At the LAK level, HgCdSSe in P3m1 (remark: doubtful: it includes the strain energy of another functional's geometry) shows a formation energy of -0.5 eV/atom.
According to HSE06 hybrid DFT, Ag$_{2}$PtY in I4/mmm (remark: doubtful: it includes the strain energy of another functional's geometry) has a formation energy of -0.6 eV/atom.
At the rSCAN level, Hg$_{3}$Cd$_{3}$MgS$_{7}$ in Cm (remark: doubtful: it includes the strain energy of another functional's geometry) shows a formation energy of -0.7 eV/atom.
At the r2SCAN meta-GGA level, Ni$_{5}$Pt$_{3}$ in P4/mmm shows a formation energy of -0.1 eV/atom.
At the r²SCAN+D3(BJ) level, Cu2GeO3 in Cc shows a formation energy of -1.0 eV/atom.
At the rVV10 level, vanadyl trifluoride in Cmc2$_{1}$ shows a formation energy of -2.8 eV/atom.
According to r2SCAN meta-GGA, CoMnGe in P-62m (remark: doubtful: it relaxed to a cell whose proportions differ from the given one's by over 8%) has a formation energy of -0.3 eV/atom.
At the MACE-MPA-0 (machine-learned potential) level, Co$_{2}$V$_{3}$Ta in Fmm2 shows a formation energy of -0.1 eV/atom.
According to GGA-PBEsol, AgScSr$_{2}$Te$_{4}$ in P2/m has a formation energy of -1.2 eV/atom.
According to MACE-MPA-0 (machine-learned potential), Hf4ZrC5 in I4/m has a formation energy of -1.0 eV/atom.
At the HSE06 hybrid DFT level, HfCo4Ge6 in I-42m (remark: doubtful: it includes the strain energy of another functional's geometry) shows a formation energy of -0.1 eV/atom.
At the r2SCAN meta-GGA level, CsGeTaS5 in P-1 shows a formation energy of -1.1 eV/atom.
According to GGA-PBEsol, NbTa$_{3}$Sc$_{4}$O$_{16}$ in C2 has a formation energy of -3.2 eV/atom.
According to HSE06 hybrid DFT, Al$_{2}$GaP$_{3}$ in Cmc2$_{1}$ has a formation energy of -0.7 eV/atom.
According to GGA-PBEsol, PbSn5Se5S in Cm has a formation energy of -0.5 eV/atom.
According to MACE-MPA-0 (machine-learned potential), NiWP in P-62m has a formation energy of -0.4 eV/atom.